Computed values

compound & space group & system & functional & remark & result & experimental value \\
\hline
InGaZnO4 & R3m & Nb substituting for Zn, 1 in 4 & LDA & doubtful: it includes the strain energy of another functional's geometry & substitutional energy 1.00 eV & - \\
rhombohedral Ag1 Ga1 Zn2 & R3m & In substituting for Zn (In_Zn) (site 1 of 2), with 12.5% indium & r2SCAN+D4 & - & density of electronic states g(E) within roughly 0.4 eV on either side of the Fermi level 0.295 states/eV per atom & - \\
tetragonal Ga1 Mg4 Sn5 & P4/mmm & (110)-oriented surface, thickness t = 9.4 Å & r²SCAN & - & surface energy per unit area 0.43 J/m2 & - \\
tetragonal Al2 Pt5 Y1 & I4/mmm & (100)-oriented surface, thickness t = 10.2 Å & optB88-vdW & - & theoretical band gap Eg 0.00 eV & - \\
W2TiMoSi4 & Pmm2 & neutral Si vacancy (next to 4 Mo, 6 Si and 2 W), 32-atom cell & PBEsol & - & density of electronic states g(E) within roughly 0.4 eV on either side of the Fermi level 0.577 states/eV per atom & - \\
tetragonal Al1 Mn5 Nb4 & P4/mmm & - & BEEF-vdW & - & theoretical band gap Eg 0.00 eV & - \\
triclinic Ca1 La2 O1 Rh1 S5 & P1 & - & PBEsol+DMFT & - & theoretical band gap Eg 0.00 eV & - \\
eta-Ti3N2 & - & C substituting for N (C_N), 1/14 substitution & r²SCAN & - & substitutional energy 1.75 eV & - \\
tetragonal Hf1 Ni1 Si2 & P4/nmm & (100)-oriented surface, thickness t = 3.7 Å & r²SCAN & - & theoretical band gap Eg 0.00 eV & - \\
orthorhombic magnesium metasilicate & Imm2 & neutral Mg antisite on the Si site (Mg_Si) (site 1 of 2), calculated in a cell of 30 atoms & HSE06 & - & theoretical width of the largest electronic gap close to EF 5.614 eV; theoretical gap between the highest occupied and lowest unoccupied levels 0.360 eV; net spin magnetisation per cell 2 μB; largest atomic spin magnetic moment 0.570 μB & undoped MgSiO3 (enstatite, Pbca): band gap = 8.8 eV (300 K, normal-incidence specular reflectance) \\
tetragonal Au1 Ta1 W1 & P4/nmm & (100)-oriented surface, thickness t = 6.6 Å & PET-OMAD-S (machine-learned potential) & - & surface energy per unit area 2.77 J/m2 & - \\
monoclinic F8 Ge2 V1 & C2/m & neutral F vacancy (Vac_F) (next to 1 V), calculated in a cell of 33 atoms & rVV10 & - & average outward displacement of the defect's nearest neighbors 0.416 Å; maximum host-atom displacement 0.992 Å & - \\